{"compound": "wurtzite GaN", "space_group": "#186", "system": "nearest-neighbor Mn_Ga–Sc_Ga pair, charge -1, spin 5/2, about Cs symmetry, nucleus: Ga with 4 N at 1.90 to 1.97 Å, 3.18 Å from the atom with the most spin, mean of 2 alike", "method": "PBEsol on HSE06 geometries", "⁶⁹Ga quadrupole coupling constant [MHz]": -11.4, "net unpaired spin inside the atomic Voronoi polyhedron [electrons]": 0.011}